First-principles data

| compound | space group | system | method | volume [Å³ per atom] |
|---|---|---|---|---|
| ErPtBi | F-43m, #216 | -2% (001) biaxial strain | CHGNet 0.3.0 (machine-learned potential) | 25.0 |
| SrLiBi | I41md | - | PET-OMat-S (machine-learned potential) | 31.0 |
| Ag2Ga2STe3 | C2, #5 | pressure: 1.5 GPa | SevenNet-l3i5 (machine-learned potential) | 28.1 |
| WRh | Pmma, #51 | - | vdW-DF3-opt1 | 14.6 |
| Ti6PtGa | Pm-3, #200 | - | DFT-r2SCAN | 16.0 |
| Sr2AuAs | Fm-3m, #225 | - | PET-OMat-S (machine-learned potential) | 28.3 |
| Ca4CoCuAg2N2 | I4/mmm, #139 | - | BEEF-vdW | 19.4 |
| Li2InAlTe4 | I-4, #82 | - | HSE12 | 31.4 |